Simulation summary

## InGaZnO4 in a low-density amorphous state at 5.24 g/cm³, Ga atom (bonded to 4 O at 1.81 to 1.87 Å), pristine structure from quench run 8
r2SCAN with semicore states results
remark: such values missed their lab check; a learned potential made the glass
gallium-71 quadrupolar coupling C_Q: 17.7 MHz